Computed values

orthorhombic Co5Sc2B4 [Pbam, orthorhombic] by r²SCAN -> modulus of elasticity in shear 132 GPa, Young's modulus E 329 GPa